Simulation summary

When YAl2Hf3C5N (P1) is calculated with PET-OMAD-S (machine-learned potential), the lowest ω_opt(Γ) (< 0 if imaginary) is 118.3 cm-1.